{"compound": "amorphous In-Ga-Zn oxide (In:Ga:Zn = 2:2:1)", "system": "Ga atom (bonded to 4 O; 3.72 Å from the defect) at interstitial H (charge -1; as H on metal; nearest metals In at 1.8 Å, In at 2.1 Å, Ga at 3.3 Å, Zn at 3.4 Å and In at 3.6 Å)", "method": "r2SCAN", "remark": "such values missed their lab check; a learned potential made the glass; usually not the lowest form at this charge", "C_Q (e²qQ/h) of ⁷¹Ga [MHz]": -13.3, "asymmetry parameter η of the electric field gradient tensor": 0.19}